With TM, we obtain for a substitutional indium impurity at the gallium site (In$_\text{Ga}$) in L12 Fe$_{3}$Ga (Pm$\bar{3}$m) (sublattice concentration 1/8) (remark: doubtful: it includes the strain energy of another functional's geometry) a substitution energy of 1.39 eV.
Calculations on a substitutional bromine impurity at the sulfur site (Br$_\text{S}$) (site 3 of 8) in NbSn$_{3}$S$_{8}$ (P3m1) (sublattice concentration 1/24) with PET-MAD-S 1.6 (machine-learned potential) (remark: doubtful: it includes the strain energy of another functional's geometry) yield a substitution energy of -0.13 eV.
Calculations on a substitutional silicon impurity at the germanium site (Si$_\text{Ge}$) (site 2 of 3) in Sn$_{2}$Ge$_{3}$ (C2/m) (sublattice concentration 1/18) with LDA (remark: doubtful: it includes the strain energy of another functional's geometry) yield a substitution energy of 0.17 eV.
With LDA, we obtain for a substitutional lead impurity at the zinc site (Pb$_\text{Zn}$) (site 3 of 3) in wadsleyite-type zinc silicate (sublattice concentration 1/8) (remark: doubtful: it includes the strain energy of another functional's geometry) a substitution energy of 2.41 eV.
With PET-MAD-S 1.6 (machine-learned potential), we obtain for Cd substituting for Ga (site 1 of 6) in Ga2NP (Cm) (1 in 12) a substitution energy of 1.36 eV.
Calculations on a substitutional molybdenum impurity at the tantalum site (Mo$_\text{Ta}$) (next to 3 Ge, 5 Si, 2 Ta and 2 Ti) in Ta$_{2}$Ti$_{6}$Si$_{5}$Ge$_{3}$ (Pm) (sublattice concentration 1/4) with PBEsol yield a substitution energy of 0.34 eV.
Calculations on a substitutional lead impurity at the germanium site (Pb$_\text{Ge}$) in hexagonal Fe$_{3}$Ge (sublattice concentration 1/6) with HSE06 (remark: doubtful: the cells may differ in a second way, such as a distortion that only some of them made, so their differences needn't come from the stated change) yield a substitution energy of 1.57 eV.
With r2SCAN+SOC, we obtain for Si substituting for Ge (next to 3 Ir) in Mg4IrRhGe2 (P-6m2) (1 in 8) (remark: doubtful: it includes the strain energy of another functional's geometry) a substitution energy of -0.47 eV.
Calculations on a substitutional silver impurity at the palladium site (Ag$_\text{Pd}$) in TaPd$_{2}$ (Immm) (sublattice concentration 1/18) with HSE06 yield a substitution energy of 1.40 eV.
Calculations on Zr substituting for Ca (site 3 of 3) in 5H-CaAlSi (P-6m2) (1 in 15) with r2SCAN yield a substitution energy of 0.37 eV.
Calculations on a substitutional nitrogen impurity at the carbon site (N$_\text{C}$) (5-fold site) in calcium carbide-III (C2/m) (sublattice concentration 1/16) with LDA (remark: doubtful: it includes the strain energy of another functional's geometry) yield a substitution energy of -2.19 eV.
Calculations on Mn substituting for Ti (site 1 of 2) in La2Ti2SiO9 (C2/m) (1 in 4) with HSE06 yield a substitution energy of 4.50 eV.